Simulation summary

When C on O's site next to La on Hf's site in monoclinic HfO2 in P21/c (charge -2, spin 1/2, on the O site with 4 Hf at a mean 2.20 Å, about C1 symmetry, nucleus: O with 2 Hf at 1.97 to 2.05 Å and 1 La at 2.27 Å, 4.43 Å from the atom with the most spin) is calculated with r²SCAN on HSE06 geometries (remark: in a test radical the isotropic part was over 25% off the all-electron value), the ¹⁷O Fermi contact term is -11.3 MHz and the ¹⁷O dipolar hyperfine coupling T (A∥ = a_iso + 2T) is -2.39 MHz.